DFT results

Q: What does r²SCAN give for Nb migration by the interstitial mechanism in ZrC in Fm-3m (remark: not checked against measurements)?
A: The migration barrier in all three dimensions is 1.64 eV and the formation energy of the highest transition state for Nb migration, referenced to bulk Nb is 9.81 eV.